Simulation summary

defect chalcopyrite ZnAl₂Se₄ was studied in WC (remark: doubtful: it includes the strain energy of another functional's geometry), where its energy relative to the P4̄2m phase equals -6.13 meV atom⁻¹.